Calculated properties

Formula  System  Theory  Remark  E_max(proposed path) − E(adsorbed reactant) [eV]
the reaction Ru(CH2CHCHCH2)(CO)3* → Ru(CO)3* + CH2CHCHCH2* on Ru(0001) precovered with 7.5 NH per nm²  1.59 nm² cell  r2SCAN+rVV10//rev-vdW-DF2  the same calculation in rev-vdW-DF2 missed its lab check on clean surfaces' barriers; a ligand is bound by another atom than usual; the layer has a lower arrangement that the search missed; no saddle, and the path may rise further  1.28
reaction MoO2(acac)2* → MoO2(acac)* + acac* on Mo(111)  acac: acetylacetonate  rev-vdW-DF2  this method missed its lab check; no saddle, as the path falls straight to the products  0.20